We ran HSE06 on r²SCAN+rVV10 geometries on a free-standing (100) slab of polar orthorhombic (Pca21) HfO$_{2}$ with 6 cation layers (unpassivated film, lattice optimized in the film plane, pre-relaxation areas, c is the polar axis) (remark: not checked against measurements; the film left that phase as it relaxed, and what it became depends on the search) and found that its excess energy per surface area (mean of both faces, relative to the crystal) is 1.094 J/m², its energy relative to the bulk monoclinic (P21/c) phase is 360.0 meV per cation and its magnitude of the difference between its faces' vacuum levels is 0.00 eV.